We ran rev-vdW-DF2 on atomic H adsorbed on bare Ti(0001) (coverage 0.84 per nm²) (remark: the same calculation in r2SCAN+rVV10 missed its lab check; the program warned about an electronic state) and found that its binding energy to the surface (negative if bound) is -3.51 eV and its adsorption energy relative to ½ H₂ is -1.08 eV.